crystal & space group & system & method & result \\
\hline
tetragonal CrPt$_{9}$Ag$_{2}$ & P4/mmm & (001)-layered antiferromagnetic order & PBEsol & lattice constant a 3.911 Å; lattice constant c 11.74 Å; density 18.71 g/cm³; mean distance to the nearest neighbour 2.732 Å \\
Ta7Mo & P4/mmm & +2% biaxial strain in the (001) plane & r²SCAN & lattice constant a 4.735 Å; lattice constant c 6.431 Å; density 15.70 g/cm³; mean distance to the nearest neighbour 2.852 Å; shortest distance from Ta to its first shell of neighbours 2.843 Å; longest distance from Ta to its first shell of neighbours 3.348 Å \\